DFT results

1. Ta3WN4 in P-6m2: rev-vdW-DF2 volume 10.7 Å³ per atom